Relaxed structures from a DFT study of Al on Si's site next to interstitial O in Si (Fd-3m)

They can include metastable forms and reference structures, such as a clean host or a free molecule. Learned potentials proposed many of the starting structures, and made any amorphous part.

A periodic cell (AlOSi215, charge -1), relaxed in HSE06:
217
Lattice="16.3327 0 0 0 0 16.3327 0 -16.3327 0" pbc="T T T"
Si 0.68 -15.652 0.681
Si 6.127 -15.651 0.691
Si 11.566 -15.65 0.69
Si 3.4 -12.932 0.678
Si 8.846 -12.93 0.683
Si 14.289 -12.927 0.69
Si 0.683 -10.206 0.685
Si 6.124 -10.211 0.677
Si 11.568 -10.207 0.683
Si 3.407 -7.494 0.668
Si 8.849 -7.486 0.677
Si 14.289 -7.489 0.69
Si 0.682 -4.768 0.678
Si 6.132 -4.769 0.668
Si 11.57 -4.761 0.678
Si 3.406 -2.044 0.678
Si 8.842 -2.044 0.689
Si 14.291 -2.041 0.681
Si 4.758 -14.29 2.043
Si 10.208 -14.288 2.048
Si 15.652 -14.294 2.046
Si 2.04 -11.576 2.042
Si 7.484 -11.57 2.043
Si 12.927 -11.569 2.048
Si 4.764 -8.851 2.038
Si 15.649 -8.863 2.031
Si 10.208 -8.846 2.043
Si 2.047 -6.137 2.026
Si 7.49 -6.126 2.038
Si 12.928 -6.12 2.043
Si 4.776 -3.408 2.026
Si 10.214 -3.402 2.043
Si 15.654 -3.405 2.039
Si 2.044 -0.683 2.039
Si 7.498 -0.678 2.035
Si 12.932 -0.681 2.046
Si 3.399 -15.652 3.405
Si 8.846 -15.652 3.403
Si 14.296 -15.658 3.411
Si 0.681 -12.935 3.408
Si 6.122 -12.933 3.403
Si 11.572 -12.934 3.41
Si 3.406 -10.218 3.399
Si 8.849 -10.211 3.403
Si 14.29 -10.207 3.402
Si 0.689 -7.522 3.368
Si 6.131 -7.492 3.397
Si 11.571 -7.484 3.403
Si 3.419 -4.78 3.377
Si 8.856 -4.767 3.4
Si 14.291 -4.761 3.404
Si 6.156 -2.05 3.373
Si 0.686 -2.048 3.399
Si 11.574 -2.042 3.409
Si 15.651 -6.183 4.703
Si 2.063 -3.425 4.73
Si 4.815 -0.681 4.709
Si 2.028 -14.304 4.78
Si 7.485 -14.29 4.764
Si 12.934 -14.296 4.772
Si 4.761 -11.577 4.766
Si 10.209 -11.571 4.766
Si 15.648 -11.566 4.759
Si 2.044 -8.86 4.758
Si 7.489 -8.851 4.763
Si 12.928 -8.847 4.764
Si 4.772 -6.133 4.757
Si 10.216 -6.122 4.766
Si 7.498 -3.405 4.759
Si 12.943 -3.389 4.78
Si 10.205 -0.677 4.76
Si 15.661 -0.69 4.77
Si 0.711 -4.865 6.023
Si 3.494 -2.071 6.032
Si 6.127 -15.655 6.123
Si 11.571 -15.667 6.124
Si 3.398 -12.938 6.129
Si 8.849 -12.934 6.124
Si 14.304 -12.93 6.123
Si 0.682 -10.215 6.125
Si 6.128 -10.217 6.121
Si 11.572 -10.21 6.124
Si 3.416 -7.506 6.114
Si 8.855 -7.489 6.121
Si 14.293 -7.489 6.122
Si 6.143 -4.777 6.114
Si 11.577 -4.759 6.129
Si 8.854 -2.043 6.125
Si 0.682 -15.678 6.152
Si 14.319 -2.046 6.152
Si 15.7 -3.542 7.361
Si 2.17 -0.724 7.373
Si 4.759 -14.299 7.491
Si 10.21 -14.29 7.486
Si 15.629 -14.295 7.503
Si 2.036 -11.578 7.493
Si 7.487 -11.572 7.485
Si 12.928 -11.571 7.487
Si 4.771 -8.859 7.483
Si 15.652 -8.852 7.484
Si 10.211 -8.847 7.485
Si 2.056 -6.151 7.468
Si 7.497 -6.131 7.483
Si 12.939 -6.119 7.492
Si 4.788 -3.417 7.469
Si 10.218 -3.396 7.494
Si 7.49 -0.681 7.484
Si 12.938 -0.658 7.505
Si 0.892 -2.263 8.563
Si 3.397 -15.671 8.844
Si 8.848 -15.65 8.848
Si 6.124 -12.931 8.845
Si 3.403 -10.212 8.846
Si 8.818 -10.179 8.843
Si 14.289 -10.209 8.848
Si 0.684 -7.49 8.842
Si 6.128 -7.489 8.839
Si 11.571 -7.484 8.845
Si 3.436 -4.797 8.827
Si 8.852 -4.764 8.846
Si 14.313 -4.756 8.842
Si 6.129 -2.045 8.842
Si 14.125 -15.483 8.851
Si 0.673 -12.94 8.855
Si 11.492 -12.854 8.852
Si 11.581 -2.033 8.856
O 16.163 -1.26 9.182
Si 2.044 -14.292 10.22
Si 7.484 -14.29 10.208
Si 12.816 -14.178 10.22
Si 4.772 -11.562 10.209
Si 15.646 -11.571 10.212
Si 10.155 -11.517 10.215
Si 2.041 -8.85 10.206
Si 7.473 -8.833 10.209
Si 12.929 -8.845 10.208
Si 4.778 -6.139 10.201
Si 10.202 -6.132 10.209
Si 15.657 -6.128 10.204
Si 2.089 -3.45 10.19
Si 7.489 -3.403 10.207
Si 12.935 -3.401 10.221
Si 4.767 -0.685 10.205
Si 10.21 -0.675 10.212
Al 15.391 -0.424 10.435
Si 6.124 -15.654 11.569
Si 11.553 -15.636 11.582
Si 3.413 -12.928 11.555
Si 8.834 -12.92 11.573
Si 14.275 -12.915 11.581
Si 0.678 -10.21 11.569
Si 6.123 -10.199 11.568
Si 11.559 -10.196 11.573
Si 3.397 -7.481 11.565
Si 8.839 -7.484 11.568
Si 14.293 -7.485 11.568
Si 0.673 -4.752 11.562
Si 6.12 -4.759 11.565
Si 11.569 -4.772 11.554
Si 3.392 -2.035 11.562
Si 8.849 -2.04 11.569
Si 0.719 -15.557 11.678
Si 14.189 -2.076 11.688
Si 4.76 -14.293 12.929
Si 10.191 -14.283 12.939
Si 2.04 -11.576 12.926
Si 7.476 -11.563 12.934
Si 12.922 -11.554 12.939
Si 4.758 -8.843 12.927
Si 10.202 -8.838 12.934
Si 15.651 -8.847 12.931
Si 2.032 -6.116 12.925
Si 7.482 -6.12 12.927
Si 12.932 -6.121 12.929
Si 4.756 -3.394 12.925
Si 10.214 -3.401 12.926
Si 15.635 -3.409 12.949
Si 2.05 -0.665 12.949
Si 7.486 -0.68 12.931
Si 15.65 -14.237 12.982
Si 12.868 -0.677 12.989
Si 3.417 -15.66 14.305
Si 8.835 -15.647 14.301
Si 14.282 -15.644 14.298
Si 0.67 -12.893 14.326
Si 6.118 -12.929 14.291
Si 11.565 -12.926 14.295
Si 3.4 -10.211 14.283
Si 8.845 -10.206 14.292
Si 14.286 -10.197 14.3
Si 0.679 -7.485 14.291
Si 6.124 -7.485 14.285
Si 11.568 -7.479 14.291
Si 3.399 -4.76 14.286
Si 8.85 -4.761 14.283
Si 14.298 -4.778 14.305
Si 0.677 -2.038 14.289
Si 6.124 -2.041 14.291
Si 11.526 -2.032 14.331
Si 2.038 -14.291 15.649
Si 2.04 -8.852 15.645
Si 4.764 -6.125 15.643
Si 10.207 -6.12 15.65
Si 2.038 -3.399 15.65
Si 7.491 -3.402 15.646
Si 12.928 -3.4 15.65
Si 7.477 -14.286 15.658
Si 12.926 -14.287 15.661
Si 4.758 -11.569 15.65
Si 10.205 -11.566 15.656
Si 15.646 -11.548 15.675
Si 7.484 -8.845 15.651
Si 12.925 -8.839 15.657
Si 15.649 -6.137 15.664
Si 4.776 -0.678 15.664
Si 10.182 -0.674 15.679
Si 15.648 -0.677 15.651

A periodic cell (AlOSi215, charge +1), relaxed in HSE06:
217
Lattice="16.3327 0 0 0 0 16.3327 0 -16.3327 0" pbc="T T T"
Si 11.561 -15.653 0.682
Si 0.688 -15.644 0.688
Si 6.158 -15.645 0.687
Si 3.423 -12.91 0.692
Si 8.853 -12.93 0.677
Si 14.291 -12.923 0.682
Si 0.688 -10.175 0.687
Si 6.129 -10.204 0.682
Si 11.569 -10.214 0.677
Si 3.403 -7.48 0.677
Si 8.843 -7.49 0.682
Si 14.283 -7.519 0.687
Si 0.68 -4.771 0.682
Si 6.118 -4.764 0.677
Si 11.548 -4.784 0.692
Si 3.41 -2.042 0.682
Si 8.814 -2.049 0.687
Si 14.283 -2.05 0.688
Si 4.793 -14.278 2.034
Si 10.207 -14.291 2.043
Si 15.655 -14.281 2.036
Si 7.492 -11.568 2.039
Si 12.929 -11.568 2.043
Si 2.054 -11.54 2.034
Si 10.207 -8.854 2.039
Si 4.765 -8.84 2.039
Si 12.917 -6.154 2.034
Si 2.042 -6.126 2.043
Si 7.479 -6.126 2.039
Si 4.764 -3.403 2.043
Si 10.179 -3.416 2.034
Si 15.649 -3.413 2.036
Si 2.051 -0.678 2.036
Si 12.92 -0.684 2.036
Si 15.652 -8.847 2.057
Si 7.486 -0.681 2.057
Si 8.848 -15.651 3.405
Si 3.428 -15.644 3.375
Si 14.287 -15.649 3.383
Si 0.688 -12.905 3.375
Si 6.14 -12.923 3.411
Si 11.567 -12.928 3.4
Si 3.409 -10.192 3.411
Si 8.849 -10.211 3.404
Si 14.29 -10.209 3.405
Si 0.682 -7.485 3.405
Si 6.122 -7.483 3.404
Si 11.562 -7.502 3.411
Si 3.405 -4.766 3.4
Si 8.831 -4.771 3.411
Si 14.283 -4.789 3.375
Si 0.684 -2.045 3.383
Si 6.124 -2.043 3.405
Si 11.544 -2.05 3.375
Si 2.077 -14.255 4.704
Si 12.932 -14.294 4.75
Si 2.039 -3.401 4.75
Si 12.894 -3.439 4.704
Si 15.652 -0.681 4.728
Si 7.499 -14.288 4.773
Si 4.776 -11.557 4.764
Si 10.211 -11.572 4.767
Si 15.666 -11.557 4.751
Si 12.927 -8.86 4.773
Si 2.044 -8.834 4.773
Si 7.486 -8.847 4.761
Si 4.761 -6.122 4.767
Si 10.196 -6.137 4.764
Si 15.638 -6.137 4.751
Si 7.473 -3.406 4.773
Si 4.776 -0.667 4.751
Si 10.196 -0.694 4.751
Si 0.714 -15.618 6.027
Si 14.257 -2.076 6.027
Si 11.552 -15.653 6.092
Si 6.132 -15.648 6.126
Si 3.413 -12.92 6.115
Si 8.863 -12.931 6.138
Si 14.291 -12.913 6.092
Si 0.684 -10.201 6.126
Si 6.132 -10.2 6.131
Si 11.57 -10.224 6.138
Si 3.401 -7.47 6.138
Si 8.839 -7.494 6.131
Si 14.287 -7.493 6.126
Si 0.68 -4.781 6.092
Si 6.108 -4.763 6.138
Si 11.559 -4.774 6.115
Si 3.419 -2.042 6.092
Si 8.84 -2.046 6.126
Si 15.721 -14.247 7.395
Si 15.583 -3.448 7.395
Si 12.885 -0.75 7.395
Si 2.086 -0.611 7.395
Si 4.773 -14.279 7.48
Si 10.227 -14.308 7.493
Si 2.054 -11.56 7.48
Si 7.496 -11.568 7.488
Si 12.946 -11.588 7.493
Si 10.207 -8.857 7.488
Si 4.765 -8.837 7.488
Si 15.652 -8.847 7.489
Si 2.025 -6.106 7.493
Si 7.476 -6.126 7.488
Si 12.917 -6.134 7.48
Si 4.744 -3.386 7.493
Si 10.199 -3.415 7.48
Si 7.486 -0.681 7.489
Si 14.425 -15.787 8.567
Si 0.546 -1.907 8.566
Si 8.852 -15.658 8.85
Si 3.414 -15.638 8.844
Si 0.695 -12.918 8.844
Si 6.133 -12.924 8.848
Si 3.409 -10.2 8.848
Si 14.296 -10.214 8.85
Si 0.675 -7.48 8.85
Si 11.562 -7.494 8.848
Si 8.838 -4.77 8.848
Si 14.277 -4.776 8.844
Si 11.557 -2.056 8.844
Si 6.119 -2.036 8.85
Si 11.67 -13.032 8.855
Si 8.873 -10.234 8.854
Si 6.099 -7.46 8.854
Si 3.301 -4.662 8.855
O 15.652 -0.681 9.084
Si 13.108 -14.469 10.201
Si 7.492 -14.291 10.206
Si 2.089 -14.244 10.2
Si 10.265 -11.626 10.201
Si 15.662 -11.572 10.208
Si 4.784 -11.548 10.208
Si 12.929 -8.854 10.206
Si 2.042 -8.84 10.206
Si 7.486 -8.847 10.202
Si 4.706 -6.068 10.201
Si 10.187 -6.146 10.208
Si 15.642 -6.122 10.208
Si 12.882 -3.451 10.2
Si 7.479 -3.403 10.206
Si 1.864 -3.225 10.201
Si 4.761 -0.671 10.208
Si 10.21 -0.69 10.209
Al 15.652 -0.681 10.879
Si 11.606 -15.697 11.568
Si 6.128 -15.646 11.568
Si 14.335 -12.967 11.568
Si 3.434 -12.899 11.575
Si 8.864 -12.941 11.565
Si 0.687 -10.205 11.568
Si 6.137 -10.196 11.571
Si 11.579 -10.226 11.565
Si 3.392 -7.468 11.565
Si 8.835 -7.498 11.571
Si 14.285 -7.489 11.568
Si 6.107 -4.753 11.565
Si 11.537 -4.795 11.575
Si 0.636 -4.727 11.568
Si 3.365 -1.997 11.568
Si 8.844 -2.048 11.568
Si 0.857 -15.475 11.757
Si 14.114 -2.218 11.757
Si 4.775 -14.284 12.936
Si 10.236 -14.304 12.911
Si 2.049 -11.558 12.936
Si 7.501 -11.568 12.922
Si 12.943 -11.598 12.911
Si 10.207 -8.862 12.922
Si 4.765 -8.832 12.922
Si 15.652 -8.847 12.924
Si 2.028 -6.096 12.911
Si 7.471 -6.126 12.922
Si 12.923 -6.136 12.936
Si 4.735 -3.39 12.911
Si 10.196 -3.41 12.936
Si 7.486 -0.681 12.924
Si 15.676 -14.232 13.028
Si 15.628 -3.462 13.028
Si 2.1 -0.657 13.028
Si 12.871 -0.704 13.028
Si 8.86 -15.657 14.277
Si 14.296 -15.657 14.316
Si 6.139 -12.922 14.288
Si 11.576 -12.938 14.284
Si 3.411 -10.194 14.288
Si 8.85 -10.211 14.292
Si 14.296 -10.221 14.277
Si 0.676 -7.473 14.277
Si 6.121 -7.483 14.292
Si 11.561 -7.5 14.288
Si 3.395 -4.756 14.284
Si 8.832 -4.772 14.288
Si 0.675 -2.037 14.316
Si 6.112 -2.037 14.277
Si 3.456 -15.63 14.355
Si 0.703 -12.877 14.355
Si 14.269 -4.817 14.355
Si 11.516 -2.064 14.355
Si 7.504 -14.289 15.639
Si 4.774 -11.559 15.645
Si 10.213 -11.575 15.646
Si 12.928 -8.865 15.639
Si 2.044 -8.829 15.639
Si 7.486 -8.847 15.65
Si 4.758 -6.119 15.646
Si 10.197 -6.135 15.645
Si 7.468 -3.405 15.639
Si 2.059 -14.273 15.681
Si 12.928 -14.289 15.66
Si 15.654 -11.535 15.683
Si 15.651 -6.159 15.683
Si 2.044 -3.405 15.659
Si 12.912 -3.421 15.681
Si 4.798 -0.679 15.683
Si 10.173 -0.682 15.683
Si 15.652 -0.681 15.677

A periodic cell (AlOSi215, charge -1), relaxed in HSE06:
217
Lattice="16.3327 0 0 0 0 16.3327 0 -16.3327 0" pbc="T T T"
Si 0.683 -15.654 0.68
Si 6.126 -15.651 0.682
Si 11.568 -15.651 0.677
Si 3.402 -12.934 0.678
Si 8.842 -12.926 0.668
Si 14.292 -12.927 0.678
Si 0.684 -10.207 0.691
Si 6.125 -10.209 0.677
Si 11.566 -10.201 0.668
Si 3.406 -7.487 0.683
Si 8.849 -7.484 0.677
Si 14.291 -7.496 0.692
Si 0.685 -4.768 0.69
Si 6.128 -4.765 0.683
Si 11.573 -4.764 0.678
Si 3.408 -2.045 0.689
Si 8.846 -2.044 0.689
Si 14.294 -2.043 0.68
Si 4.759 -14.294 2.041
Si 10.198 -14.287 2.026
Si 15.653 -14.29 2.039
Si 2.044 -11.576 2.044
Si 7.484 -11.569 2.038
Si 12.927 -11.557 2.027
Si 4.765 -8.849 2.043
Si 10.21 -8.843 2.038
Si 15.657 -8.839 2.039
Si 2.047 -6.126 2.048
Si 7.49 -6.125 2.042
Si 12.933 -6.12 2.043
Si 4.766 -3.407 2.048
Si 10.215 -3.406 2.042
Si 15.655 -3.401 2.046
Si 2.042 -0.682 2.046
Si 7.47 -0.685 2.027
Si 12.93 -0.68 2.039
Si 3.401 -15.653 3.408
Si 8.81 -15.644 3.364
Si 14.288 -15.648 3.399
Si 0.683 -12.936 3.405
Si 6.117 -12.928 3.398
Si 11.556 -12.914 3.377
Si 3.402 -10.211 3.403
Si 8.843 -10.203 3.397
Si 14.285 -10.182 3.377
Si 0.683 -7.488 3.404
Si 6.124 -7.484 3.402
Si 11.569 -7.478 3.4
Si 3.402 -4.762 3.41
Si 8.851 -4.763 3.403
Si 14.292 -4.76 3.408
Si 0.678 -2.037 3.411
Si 6.129 -2.043 3.401
Si 11.573 -2.043 3.402
Si 12.91 -14.272 4.73
Si 15.653 -11.525 4.716
Si 10.147 -0.683 4.698
Si 2.033 -14.306 4.78
Si 7.475 -14.289 4.756
Si 4.758 -11.572 4.765
Si 10.203 -11.562 4.757
Si 2.044 -8.849 4.764
Si 7.485 -8.844 4.763
Si 12.93 -8.836 4.759
Si 4.764 -6.124 4.766
Si 10.214 -6.118 4.766
Si 15.658 -6.128 4.76
Si 2.04 -3.4 4.772
Si 7.488 -3.406 4.764
Si 12.945 -3.39 4.779
Si 4.771 -0.685 4.758
Si 15.645 -0.673 4.769
Si 11.462 -15.621 6.015
Si 14.266 -12.85 6.042
Si 6.121 -15.652 6.124
Si 3.398 -12.936 6.129
Si 8.828 -12.916 6.113
Si 0.68 -10.207 6.123
Si 6.117 -10.204 6.12
Si 11.559 -10.191 6.115
Si 3.4 -7.485 6.124
Si 8.847 -7.478 6.121
Si 14.293 -7.479 6.126
Si 0.667 -4.761 6.125
Si 6.125 -4.762 6.124
Si 11.577 -4.756 6.129
Si 3.407 -2.03 6.121
Si 8.846 -2.041 6.122
Si 0.66 -15.654 6.151
Si 14.288 -2.013 6.151
Si 15.617 -14.176 7.386
Si 12.785 -0.629 7.35
Si 4.759 -14.297 7.493
Si 10.183 -14.277 7.467
Si 2.037 -11.574 7.491
Si 7.476 -11.562 7.482
Si 12.919 -11.547 7.47
Si 4.763 -8.845 7.485
Si 10.206 -8.836 7.483
Si 15.654 -8.843 7.484
Si 2.044 -6.122 7.486
Si 7.489 -6.122 7.485
Si 12.94 -6.114 7.494
Si 4.765 -3.406 7.487
Si 10.218 -3.393 7.492
Si 15.676 -3.392 7.505
Si 2.045 -0.704 7.501
Si 7.484 -0.681 7.483
Si 14.063 -15.449 8.566
Si 8.845 -15.65 8.841
Si 0.668 -12.935 8.845
Si 6.124 -12.93 8.845
Si 11.535 -12.896 8.827
Si 3.405 -10.209 8.845
Si 8.845 -10.204 8.839
Si 14.29 -10.205 8.842
Si 0.685 -7.485 8.848
Si 6.156 -7.514 8.843
Si 11.572 -7.481 8.846
Si 8.852 -4.762 8.844
Si 0.853 -2.203 8.849
Si 6.126 -2.045 8.847
Si 11.582 -2.017 8.84
Si 3.397 -15.659 8.854
Si 3.48 -4.84 8.852
Si 14.303 -4.751 8.856
O 14.998 -0.227 9.202
Si 2.047 -14.287 10.219
Si 7.486 -14.292 10.206
Si 12.883 -14.24 10.189
Si 4.774 -11.56 10.208
Si 10.194 -11.554 10.201
Si 15.651 -11.566 10.205
Si 7.502 -8.859 10.209
Si 2.046 -8.849 10.208
Si 12.933 -8.844 10.207
Si 4.818 -6.177 10.215
Si 10.205 -6.13 10.209
Si 15.66 -6.123 10.212
Si 2.155 -3.515 10.22
Si 7.491 -3.404 10.208
Si 12.938 -3.395 10.222
Si 4.765 -0.687 10.212
Si 10.209 -0.676 10.203
Al 15.907 -0.947 10.437
Si 6.126 -15.655 11.569
Si 11.585 -15.661 11.56
Si 3.41 -12.919 11.556
Si 8.855 -12.937 11.566
Si 14.299 -12.939 11.562
Si 0.682 -10.209 11.569
Si 6.137 -10.21 11.568
Si 11.575 -10.213 11.565
Si 3.416 -7.5 11.573
Si 8.852 -7.493 11.567
Si 14.296 -7.485 11.569
Si 0.7 -4.782 11.582
Si 6.139 -4.773 11.572
Si 11.565 -4.762 11.553
Si 3.419 -2.058 11.58
Si 8.851 -2.04 11.568
Si 0.773 -15.61 11.669
Si 14.265 -2.152 11.699
Si 4.76 -14.294 12.926
Si 10.22 -14.303 12.924
Si 15.669 -14.282 12.947
Si 2.043 -11.573 12.929
Si 7.492 -11.576 12.927
Si 12.941 -11.576 12.925
Si 4.773 -8.858 12.934
Si 10.215 -8.851 12.927
Si 15.655 -8.848 12.932
Si 2.053 -6.143 12.939
Si 7.497 -6.131 12.933
Si 12.934 -6.119 12.925
Si 4.781 -3.41 12.938
Si 10.215 -3.401 12.928
Si 7.489 -0.682 12.93
Si 12.928 -0.699 12.949
Si 15.659 -3.474 12.998
Si 2.093 -0.683 12.976
Si 3.438 -15.664 14.322
Si 8.851 -15.654 14.29
Si 14.298 -15.656 14.289
Si 0.675 -12.916 14.305
Si 6.124 -12.934 14.284
Si 11.575 -12.935 14.286
Si 3.407 -10.216 14.292
Si 8.85 -10.21 14.285
Si 14.294 -10.209 14.291
Si 0.688 -7.499 14.302
Si 6.13 -7.488 14.292
Si 11.574 -7.484 14.283
Si 3.409 -4.769 14.295
Si 8.856 -4.765 14.29
Si 14.303 -4.813 14.337
Si 0.691 -2.052 14.298
Si 6.138 -2.047 14.299
Si 11.558 -2.035 14.305
Si 2.044 -14.295 15.649
Si 7.484 -14.293 15.645
Si 12.937 -14.295 15.649
Si 10.21 -11.57 15.643
Si 12.933 -8.843 15.646
Si 10.215 -6.126 15.649
Si 4.767 -11.576 15.651
Si 15.657 -11.558 15.664
Si 2.049 -8.857 15.658
Si 7.49 -8.85 15.651
Si 15.661 -6.156 15.683
Si 4.769 -6.129 15.655
Si 2.049 -3.408 15.661
Si 7.496 -3.409 15.656
Si 12.935 -3.406 15.65
Si 4.785 -0.688 15.672
Si 10.199 -0.684 15.663
Si 15.658 -0.685 15.651
